DFT results

crystal  symmetry  case  method  result
GaMo<sub>2</sub>B<sub>2</sub>  #59  -  DFT (r2SCAN)  enthalpy of formation -0.4 eV per atom
Al<sub>2</sub>HgLi<sub>2</sub>S<sub>5</sub>  #20  (510) surface plane  DFT (r2SCAN)  γ<sub>surf</sub> 0.5 J m⁻²